First-principles data

| Compound | Case | Method | Remark | Result |
|---|---|---|---|---|
| the reaction SiH3Cl* → SiH2Cl* + H* on Si-terminated PtSi(011) (axes b < a < c) precovered with 15.8 Si per nm² | 1.58 nm² cell | harmonic transition-state theory on RPBE//rev-vdW-DF2 | the surface itself rearranges; the layer rearranges into a lower form than its reference; an adsorbed state may be short-lived; the search may have missed a lower arrangement of the layer | log10(k_rev/s⁻¹) at 300 °C, per site at unit coverages -1.2 |
| N2H4* dissociation to 2 NH2* on the Ir(211) surface covered with 9.1 NH per nm² | supercell area of 1.09 nm² | harmonic transition-state theory on r2SCAN+rVV10//rev-vdW-DF2 | the same calculation in rev-vdW-DF2 missed its lab check on clean surfaces' barriers; the layer rearranges into a higher form than its reference, and a lower one may exist; the barrier may be too high, as the path starts above the reactants' lowest state; the saddle has no imaginary mode on a rigid slab; the barrier may be too low, as DFT didn't follow the whole path | log10(k_rev/s⁻¹) at 300 °C, per site at unit coverages -6.3 |
| reaction Si2H6* → 2 SiH3* on Ni/Si-terminated NiSi(111) precovered with 1.9 dmap per nm² | 1.54 nm² cell, dmap: 1-dimethylamino-2-propoxide | harmonic transition-state theory on rev-vdW-DF2 | this method missed its lab check on clean surfaces' barriers; the layer has a lower arrangement that the search missed | log10(k_rev/s⁻¹) at 300 °C, per site at unit coverages -4.2; log10 of the reactive sticking coefficient at 300 °C, neglecting site blocking by the layer -5.3 |
| the reaction TiCpCl3* + SiI3* → TiCpCl2* + SiClI3* on Si/Ti-terminated Ti5Si3(0001) | - | harmonic transition-state theory on r2SCAN+rVV10//rev-vdW-DF2 | the same calculation in rev-vdW-DF2 missed its lab check on barriers; run without spin, with rev-vdW-DF2's change with spin added; the program warned about an electronic state; an adsorbate's ring lies on the surface, and has nearly left its metal; an adsorbed state has a lower form, perhaps behind a barrier; a pose with a barely broken bond is lower; the path may rise further; a much lower path may exist; only an estimate, as no saddle converged; further bonds break past the saddle | log10(k_rev/s⁻¹) at 300 °C, per site at unit coverages 2.9 |